First-principles data

## rearranged form of bare C54-TiSi2(001), after adsorbing 15.3 N per nm², reaction 1/2 N2(g) → N(surface), surface unit cell of 1.57 nm²
RPBE//r2SCAN+rVV10 results
remark: not checked against measurements; a rebuilt layer, which a real surface needn't reach
mean reaction energy between zero coverage and this coverage: -1.01 eV
coverage-averaged reaction energy, 11.5 nm⁻² → this coverage: -1.02 eV